Simulation summary

r2SCAN+rVV10 run on free-standing Hf₀.₅Zr₀.₅O₂ slab (parent phase: monoclinic P21/c, orientation: (100), cation layers: 8), bare, with alternating planes of hafnium and zirconium (remark: not checked against measurements) finished: surface energy γ (mean of both faces) = 2.06 J/m^2, E − E(bulk monoclinic P21/c) = 441.9 meV per cation, absolute vacuum-level difference between the two surfaces = 0.00 eV
r2SCAN on r2SCAN+rVV10 geometries run on slab model of the antipolar orthorhombic Pbca HfO₂ (001) surface (free-standing, 6 cation layers), indices based on a 10.0 × 5.2 × 5.0 Å unit cell, +1.5% in-plane biaxial strain, no adsorbates (remark: not checked against measurements) finished: surface energy γ (mean of both faces, relative to the equally strained crystal) = 1.94 J/m^2, energy relative to the unstrained bulk monoclinic (P21/c) phase = 603.3 meV per cation, total energy of the uncleaved crystal at matching strain relative to that of undeformed monoclinic bulk (space group P21/c) = 61.3 meV per cation, absolute vacuum-level difference between the two surfaces = 0.00 eV
r2SCAN on r2SCAN+rVV10 geometries run on isolated slab with 8 metal-atom layers built from bulk ferroelectric Pca21 ZrO₂ in the (110) orientation, polar axis along c, 3 HCl adsorbed on each surface per 37 Å² cell (remark: not checked against measurements) finished: surface energy γ (mean of both faces, relative to the crystal and free HCl at 0 K) = -0.36 J/m^2, E_rel w.r.t. monoclinic P21/c bulk and HCl(g) at 0 K = -55.7 meV per cation, polymorph energy of the bulk from which the slab was cut, measured from the monoclinic (P21/c) bulk = 50.0 meV per cation, adsorption energy per HCl relative to the bare film (negative if favorable) = -1.561 eV